Li2CuNi5 (space group I4/mmm)
functional: PBEsol
ΔE_mix vs. Pm-3m LiCu3 and Pm-3m LiNi3: 11.95 meV atom⁻¹
Voigt-Reuss-Hill Poisson ratio ν_VRH: 0.322
speed of sound (longitudinal, polycrystalline): 5.480 km s⁻¹
transverse wave speed c_T in a polycrystalline solid: 2.808 km s⁻¹
θ_D from elastic constants: 427.7 K